Computed values

LAK run on Al4Ga2NP5 (space group P3m1) finished: CBM effective mass = 0.21 m₀
DFT-PBEsol run on KLiTa2O6 (space group R3), +3% uniaxial strain along [0001], other dimensions held finished: CBM effective mass = 0.66 m₀
DFT-PBEsol run on ordered Si0.5Ge0.5 (space group Imm2), [100] axis strained by +1.6%, remaining dimensions unchanged (remark: doubtful: the gap is so narrow that the bands may be inverted) finished: CBM effective mass = 0.27 m₀
DFT-PBEsol run on ordered Ge1.5Sn1.5N4 (space group P-6) finished: CBM effective mass = 0.16 m₀